Li$_2$CoC$_2$O$_6$ in Fdd2, #43 by r2SCAN meta-GGA -> theoretical lowest unoccupied minus highest occupied band energy on the Brillouin-zone sampling grid (can exceed the band gap, 0 if smaller than 0.1 eV) 2.26 eV
YCoGe$_2$O$_7$ in Cmme, #67 by PBE+U -> theoretical lowest unoccupied minus highest occupied band energy on the Brillouin-zone sampling grid (can exceed the band gap, 0 if smaller than 0.1 eV) 0.71 eV
Na$_2$FeInF$_7$ in Imma, #74 by r2SCAN meta-GGA -> theoretical lowest unoccupied minus highest occupied band energy on the Brillouin-zone sampling grid (can exceed the band gap, 0 if smaller than 0.1 eV) 0.35 eV
Bi$_3$VNbO$_9$ in P2$_1$, #4 by r2SCAN meta-GGA -> theoretical lowest unoccupied minus highest occupied band energy on the Brillouin-zone sampling grid (can exceed the band gap, 0 if smaller than 0.1 eV) 0.73 eV
Rb4BaV5O15 in C2/m by r2SCAN meta-GGA -> theoretical lowest unoccupied minus highest occupied band energy on the Brillouin-zone sampling grid (can exceed the band gap, 0 if smaller than 0.1 eV) 0.00 eV
GeNi$_4$O$_7$ in P6$_3$, #173 by r2SCAN meta-GGA -> theoretical lowest unoccupied minus highest occupied band energy on the Brillouin-zone sampling grid (can exceed the band gap, 0 if smaller than 0.1 eV) 0.98 eV
Ca5HfMn4O15 in R-3m by r2SCAN meta-GGA -> theoretical lowest unoccupied minus highest occupied band energy on the Brillouin-zone sampling grid (can exceed the band gap, 0 if smaller than 0.1 eV) 1.45 eV
hexagonal TbFe₆In₄Si₂ in #191 by DFT (PBE) (remark: 4f levels left out) -> theoretical lowest unoccupied minus highest occupied band energy on the Brillouin-zone sampling grid (can exceed the band gap, 0 if smaller than 0.1 eV) 0.00 eV
EuYSi$_4$N$_7$ in P6$_3$mc, #186 by PBE+U -> theoretical lowest unoccupied minus highest occupied band energy on the Brillouin-zone sampling grid (can exceed the band gap, 0 if smaller than 0.1 eV) 2.08 eV
Rb4FeGe2O7 in P-1 by PBE+U -> theoretical lowest unoccupied minus highest occupied band energy on the Brillouin-zone sampling grid (can exceed the band gap, 0 if smaller than 0.1 eV) 2.04 eV
Ag$_3$NiB$_3$O$_7$ in P$\bar{1}$, #2 by r2SCAN meta-GGA -> theoretical lowest unoccupied minus highest occupied band energy on the Brillouin-zone sampling grid (can exceed the band gap, 0 if smaller than 0.1 eV) 1.10 eV
Co$_2$Bi$_3$O$_7$ in Cmc2$_1$, #36 by r2SCAN meta-GGA -> theoretical lowest unoccupied minus highest occupied band energy on the Brillouin-zone sampling grid (can exceed the band gap, 0 if smaller than 0.1 eV) 0.00 eV
Na$_2$Cr$_9$O$_{19}$ in C2/m, #12 by r2SCAN meta-GGA -> theoretical lowest unoccupied minus highest occupied band energy on the Brillouin-zone sampling grid (can exceed the band gap, 0 if smaller than 0.1 eV) 0.00 eV
ScCrO$_3$ (scandium chromite) in Pnma, #62 by PBE+U -> theoretical lowest unoccupied minus highest occupied band energy on the Brillouin-zone sampling grid (can exceed the band gap, 0 if smaller than 0.1 eV) 2.68 eV
Gd3Co6Sn5 in Immm by PBE+U -> theoretical lowest unoccupied minus highest occupied band energy on the Brillouin-zone sampling grid (can exceed the band gap, 0 if smaller than 0.1 eV) 0.00 eV
K$_3$Cr$_2$O$_2$F$_7$ in C2/c, #15 by r2SCAN meta-GGA -> theoretical lowest unoccupied minus highest occupied band energy on the Brillouin-zone sampling grid (can exceed the band gap, 0 if smaller than 0.1 eV) 0.64 eV